First-principles data

[rev-vdW-DF2] Al/Rh-terminated RhAl(110) with adsorbed CH₃ (remark: this method missed its lab check): ΔE_ads (negative for stable adsorption) = -1.93 eV, E_f (vs. CH₄(g), H₂(g)) = 0.53 eV